Calculated properties

Within HSEsol, CuHS (P213) is found to have a total magnetic moment per atom of 0.00 μB per atom.

Li4In (R-3m) was studied in r2SCAN, where its total magnetic moment per atom equals 0.00 μB per atom.

Within r2SCAN, hexagonal Sm5CuPb3 (P63/mcm, No. 193) (remark: 4f moments left out; the magnetic order is undecided) is found to have a total magnetic moment per atom of 0.17 μB per atom.

Within r2SCAN, rhombohedral Cs3AcF6 (R3, No. 146) is found to have a total magnetic moment per atom of 0.00 μB per atom.